Computed values

O vacancy near the amorphous HfO₂/amorphous InGaZnO₄ interface, 1.5 Å into the amorphous HfO2 from interface 2, total charge 0, reaction: the O vacancy + H2 → 2 H on its cations | HSE06 + transition-state theory with a kT/h prefactor (remark: one path at one site in one model; the reactants have a lower arrangement; not checked against measurements) | log10 of the ZPE-corrected forward rate constant in s⁻¹ at 125 °C: 7.7 | log10 of the ZPE-corrected forward rate constant in s⁻¹ at 400 °C: 10.0
an As dangling bond (backed by two Ga) near the interface of Al2O3 on As-terminated GaAs(001), 0.7 Å into the GaAs from interface 1, the upper As-terminated (001) face of GaAs against Al2O3, total charge 0, reaction: As-H → bare As + H in a nearby bond | HSE06 + transition-state theory with a kT/h prefactor (remark: one path at one site in one model; the bonds that change differ from those named; not checked against measurements) | log10 of the ZPE-corrected forward rate constant in s⁻¹ at 125 °C: -6.9 | log10 of the ZPE-corrected forward rate constant in s⁻¹ at 400 °C: 1.4 | log10 k_r (s⁻¹, ZPE-corrected, T = 125 °C): 6.6 | log10 k_r (s⁻¹, ZPE-corrected, T = 400 °C): 9.4
(Ga2Al)≡N• dangling bond near the Si₃N₄/polar Al₀.₂₅Ga₀.₇₅N interfaces, 0.8 Å into the Al0.25Ga0.75N from interface 2, the N face, (000-1), of Al0.25Ga0.75N against Si3N4, total charge +1, reaction: N-H + H on an anion → bare N + H2 | HSE06 + transition-state theory with a kT/h prefactor (remark: one path at one site in one model; an end point may not be fully relaxed; more than one step, with one saddle converged; the path dips below its start; a lower spin state wasn't relaxed; not checked against measurements) | log10 of the ZPE-corrected forward rate constant in s⁻¹ at 125 °C: -58.8 | log10 of the ZPE-corrected forward rate constant in s⁻¹ at 400 °C: -29.3
regular Si-O bond near the interface of monoclinic HfO2(001) on amorphous SiO2, 0.6 Å into the amorphous SiO2 from interface 1, total charge 0, reaction: Si-O + H2 → Si-H + H-O | r2SCAN+rVV10 + transition-state theory with a kT/h prefactor (remark: one path at one site in one model; the bonds that change differ from those named; may include a change elsewhere in the stack; more than one step, with one saddle converged; not checked against measurements) | log10 of the ZPE-corrected forward rate constant in s⁻¹ at 125 °C: -18.9 | log10 of the ZPE-corrected forward rate constant in s⁻¹ at 400 °C: -5.7 | log10 k_r (s⁻¹, ZPE-corrected, T = 125 °C): -3.0 | log10 k_r (s⁻¹, ZPE-corrected, T = 400 °C): 3.7
an O vacancy near the interface of amorphous HfO2 on amorphous InGa3Zn2O8, 2.0 Å into the amorphous HfO2 from interface 2, total charge +2, reaction: H in the O vacancy + H on a nearby anion → the vacancy + H2 | HSE06 + transition-state theory with a kT/h prefactor (remark: one path at one site in one model; the reactants have a lower arrangement; not checked against measurements) | log10 of the ZPE-corrected forward rate constant in s⁻¹ at 125 °C: 2.3 | log10 of the ZPE-corrected forward rate constant in s⁻¹ at 400 °C: 6.9
a Ga dangling bond (backed by three N) near the interface of Si3N4 on the polar faces of GaN, 0.6 Å into the GaN from interface 1, the Ga face, (0001), of GaN against Si3N4, total charge 0, reaction: Ga-H + H′2 → Ga-H′ + HH′ | r2SCAN+rVV10 + transition-state theory with a kT/h prefactor (remark: one path at one site in one model; the H2 is bound to the site; not checked against measurements) | log10 of the ZPE-corrected forward rate constant in s⁻¹ at 125 °C: 3.3 | log10 of the ZPE-corrected forward rate constant in s⁻¹ at 400 °C: 7.4
missing oxygen atom near the interface of o-Hf₀.₅Zr₀.₅O₂(100) on a-Al₂O₃, 0.7 Å into the amorphous Al2O3 from interface 1, total charge +2, reaction: H in the O vacancy + H on a nearby anion → the vacancy + H2 | r2SCAN + transition-state theory with a kT/h prefactor (remark: one path at one site in one model; the reactants have a lower arrangement; not checked against measurements) | log10 of the ZPE-corrected forward rate constant in s⁻¹ at 125 °C: 8.2 | log10 of the ZPE-corrected forward rate constant in s⁻¹ at 400 °C: 10.4
an N dangling bond (backed by two Si) near the interface of nitrided SiO2 on Si0.75Ge0.25(110) strained to Si, 0.3 Å into the amorphous SiO2 from interface 2, total charge +1, reaction: N-H → bare N + H in a nearby bond | r2SCAN + transition-state theory with a kT/h prefactor (remark: one path at one site in one model; the bonds that change differ from those named; a carrier stays in the bands, so the reacting atoms have another charge; not checked against measurements) | log10 of the ZPE-corrected forward rate constant in s⁻¹ at 125 °C: -23.5 | log10 of the ZPE-corrected forward rate constant in s⁻¹ at 400 °C: -8.4